DFT results

compound  space group  system  theory  remark  result  expt.
NiAu  R-3m  neutral Au-on-Ni antisite, 32-atom cell  GGA-PBE  -  largest spin moment on one atom 0.423 μB  -
wurtzite MgO  -  iron dopant on a magnesium site (Fe_Mg), on 1 of 18 sublattice sites  PBE+U  -  net spin moment of the cell 4.074 μB; largest spin moment on one atom 3.657 μB  -
GdP2Pd2  I4/mmm, tetragonal  nickel dopant on a palladium site (Ni_Pd), on 1 of 10 sublattice sites  SevenNet-0 (machine-learned potential)  -  substitution energy 0.0 eV  -
GeSe2Sn  P21/m, monoclinic  free-standing 2D crystal, 1L nanosheet  LDA  -  electron affinity 4.3 eV  -
In6P3AsSb2  P3m1  -  HSE06  -  theoretical gap between filled and empty levels 0.097 eV  -
MgO2Zn  R3m, rhombohedral  -  r²SCAN  -  lattice constant a 3.228 Å; lattice constant c 15.71 Å  -
Co3Pd4  C2/m  -  GGA-PBEsol  doubtful: it includes the strain energy of another functional's geometry  formation energy 0.1 eV per atom  -
BaFe2Se3  Cmcm, orthorhombic  neutral selenium-site vacancy (V_Se) (4-fold site), simulation box of 24 atoms  GGA-PBEsol  doubtful  density of states within about 0.4 eV of the Fermi level 0.695 states/eV per atom; spin polarisation near the Fermi level 2.03 %; net spin moment of the cell 5.304 μB; largest spin moment on one atom 2.299 μB  -
B2FeNi  P21/m, monoclinic  (010) surface plane, film thickness 9.0 Å  GGA-PBE  doubtful  density of states within about 0.2 eV of the Fermi level 0.443 states/eV per atom  -
diamond cubic Si  Fd-3m  (001) surface, 6.8 Å film, hydrogen-capped  HSE06  -  theoretical smallest direct gap 2.443 eV  bulk Si (Fd-3m): smallest direct gap 3.4 eV (298 K, at Γ)
CsRb3Au4  Im-3m  -  LDA  -  bulk modulus 22 GPa  -
Pt2S6SeTa2Te  -  free-standing 2D crystal  revPBE  -  density of states within about 0.4 eV of the Fermi level 0.428 states/eV per atom  -
Ge2Sc2Te5  P-3m1, trigonal  neutral tellurium-site vacancy (V_Te) (next to 3 Ge and 3 Sc), 36-atom cell, μ_i = μ_i(pure element)  LDA  doubtful: it includes the strain energy of another functional's geometry  formation energy 2.7 eV  -
Ge3Si5  P-43m, cubic  nitrogen dopant on a silicon site (N_Si) (next to 3 Ge and 1 Si), on 1 of 20 sublattice sites  GGA-PBE  doubtful  substitution energy 1.8 eV  -
Al2MgO8Sc2Zn  Imm2, orthorhombic  -  GGA-PBEsol  -  mean distance from Sc to its 6 nearest neighbours 2.078 Å  -
ThNi2Ge2  I4/mmm  Pb substituting for Ge, under +0.75% of biaxial strain in the (001) plane (on the ordered crystal's own axes), 1 in 10  GGA-PBEsol  -  density of states within about 0.4 eV of the Fermi level 0.602 states/eV per atom  -
InGaN2  Cm  -  GGA-PBE  doubtful: it includes the strain energy of another functional's geometry  formation energy -0.1 eV per atom  -
SbI3Cl8  P-1  Se substituting for I (next to 2 I), 16.7% Se  LDA  doubtful: the moment doesn't fit the electron count, so bands are partly filled on this k-mesh  net spin moment of the cell 0.716 μB; largest spin moment on one atom 0.109 μB  -
WMoO6  Pmn21  sheet, 2 layers  GGA-PBE  -  ionization energy 8.6 eV  -
HfVSe2Te2  Pm  sheet, 2 layers  PBE+D3(BJ)  -  theoretical band gap 0.0 eV  -
chalcopyrite AgAlS2  -  -  LDA  -  theoretical band gap 1.7 eV  band gap 3.13 eV (chalcopyrite)
δ′-NNb  -  (11-20) surface plane, film thickness 5.9 Å  GGA-PBEsol  -  surface energy 2.9 J/m²  -
AsCeGaNi2  I4mm, tetragonal  -  GGA-PBEsol  -  volume 16 Å³ per atom  -
rhombohedral Bi  -  (11-20) surface plane, film thickness 6.9 Å  LDA  doubtful: it includes the strain energy of another functional's geometry  surface energy 0.5 J/m²  Bi (phase not stated): mean surface energy 0.521 J/m² (512 K, in vacuum or argon)